With rVV10, we obtain for PbSnS2 (P21/c) a theoretical E_g of 0.97 eV. When PbSnS2 (Pnma) is measured, the optical gap is 1.05 eV. Calculations on the (0 1 0) surface plane of Sc5HfZn6 (#65) (slab thickness = 20.9 Å) with HSE06 hybrid DFT yield a theoretical E_g of 0.00 eV. Calculations on the (1 0 0) surface plane of RuRh2Pt (#139) (slab thickness = 9.5 Å) with optB86b-vdW yield a theoretical E_g of 0.00 eV. With WC, we obtain for UWN4 (#123) a theoretical E_g of 0.00 eV. With HSE06 hybrid DFT, we obtain for Cr2HfVN4 (#160) a theoretical E_g of 0.00 eV. Calculations on K6AsBi (P-6m2) with DFT (PBEsol) (remark: doubtful: the gap is so narrow that the bands may be crossed or inverted) yield a theoretical E_g of 0.11 eV. With HSEsol, we obtain for MgZnO2 (#141) a theoretical E_g of 3.63 eV. In experiments on Mg0.5Zn0.5O (alloy), the band gap is 4.5 eV (film, metastable solid solution). Calculations on a sheet of ZrBrCl (R3m) (4 layers) with r²SCAN+D3(BJ) (remark: doubtful: the gap is so narrow that the bands may be crossed or inverted) yield a theoretical E_g of 0.07 eV.